First-principles data

formula & symmetry & method & E$_{f}$ [eV/atom] \\
\hline
SiGe$_{2}$N$_{4}$ & R3m & PET-MAD-S 1.6 (machine-learned potential) & -0.4 \\
CrTaC$_{2}$ & P4/mmm & PBEsol & -0.2 \\